Calculated properties

CaF2-type NiSi₂, -1.5% biaxial strain parallel to (001)
functional: WC
remark: doubtful
energy relative to the unstrained cell: 2.439 meV/atom

rutile MgF₂ (P4₂/mnm, tetragonal), +1% biaxial strain parallel to (110)
functional: CHGNet 0.3.0 (machine-learned potential)
energy relative to the unstrained cell: 1.333 meV/atom
mean in-plane stress, positive in tension: 1.918 GPa

triclinic C₅H₁₃N₃O₃ (P1̄, triclinic), +2% equibiaxial strain in (001), other strain components zero
functional: r2SCAN+rVV10
energy relative to the unstrained cell: 1.109 meV/atom
mean in-plane stress, positive in tension: 1.008 GPa

TaNbO5 (Cm), +3% shear strain between [001] and [010]
functional: r2SCAN
remark: doubtful: it relaxed to a cell whose proportions differ from the given one's by over 8%
energy relative to the unstrained cell: 1.045 meV/atom
shear stress: 0.630 GPa

IrBiSe (P213), -0.8% uniaxial strain along [111]
functional: SevenNet-l3i5 (machine-learned potential)
energy relative to the unstrained cell: 0.433 meV/atom
uniaxial stress, positive in tension: -0.792 GPa

Y5Ge2O12 (C2/m), -1.2% uniaxial strain along [100]
functional: MACE-MPA-0 (machine-learned potential)
energy relative to the unstrained cell: 1.069 meV/atom
uniaxial stress, positive in tension: -2.130 GPa

φ-AgIn2 (I4/mcm), +1.5% uniaxial strain along [001]
functional: r2SCAN+SOC
remark: doubtful: the k-mesh, or the interpolation on it, may be too coarse
energy relative to the unstrained cell: 0.813 meV/atom
uniaxial stress, positive in tension: 0.958 GPa

monoclinic Pb₆CdSnSe₈ (P2/m, monoclinic), ε_[100] = -1.5%, uniaxial
functional: r2SCAN
energy relative to the unstrained cell: 1.157 meV/atom
uniaxial stress, positive in tension: -0.831 GPa

cubic Pd₃In₇ (Im3̄m, cubic), ε_[001] = +2.4%, uniaxial
functional: PBEsol
energy relative to the unstrained cell: 4.130 meV/atom
uniaxial stress, positive in tension: 2.709 GPa

monoclinic Ge₃Se₄ (C2/m, monoclinic), +0.8% biaxial strain parallel to (010)
functional: MACE-MPA-0 (machine-learned potential)
energy relative to the unstrained cell: 0.648 meV/atom
mean in-plane stress, positive in tension: 0.538 GPa

orthorhombic ZnSiO₃ (Ibam, orthorhombic), ε_[001] = +1%, uniaxial
functional: PBEsol
energy relative to the unstrained cell: 0.784 meV/atom
uniaxial stress, positive in tension: 1.796 GPa

Pt₃S₂Te₂Se₂, freestanding sheet, under an in-plane biaxial strain of +2%
functional: PBEsol
energy relative to the unstrained cell: 8.405 meV/atom
mean in-plane stress, positive in tension: 1.768 N/m

orthorhombic ordered Sn₀.₄Ge₀.₆Se (Immm, orthorhombic), -1.5% biaxial strain parallel to (001)
functional: r2SCAN
energy relative to the unstrained cell: 4.437 meV/atom
mean in-plane stress, positive in tension: -1.905 GPa

tetragonal Cu₂AuGaSe₄ (I4̄2m, tetragonal), +2% equibiaxial strain in (100), other strain components zero
functional: PBEsol
energy relative to the unstrained cell: 7.808 meV/atom
mean in-plane stress, positive in tension: 2.784 GPa

hexagonal Pd₂Si, +2% biaxial strain parallel to (101̄0)
functional: PET-OMAD-S (machine-learned potential)
energy relative to the unstrained cell: 5.609 meV/atom
mean in-plane stress, positive in tension: 2.955 GPa

rhombohedral CrF₆ (R3̄, rhombohedral), +1.5% biaxial strain parallel to (112̄0)
functional: rev-vdW-DF2
energy relative to the unstrained cell: -0.480 meV/atom
mean in-plane stress, positive in tension: 0.379 GPa